formula, system, method, remark, reaction energy at infinite separation of the adsorbed species [eV]
elementary step MoOF3* + * → MoOF2* + F* on Mo(321), -, optB88-vdW//rev-vdW-DF2, this method puts whole depositions too far uphill, -0.75
reaction Ru(tmm)(CO)3* → Ru(CH2C(CH)CH2)(CO)3* + H* on Ru(0001), tmm: trimethylenemethane, optB88-vdW//rev-vdW-DF2, this method puts whole depositions too far uphill; a ligand is bound by another atom than usual, -0.76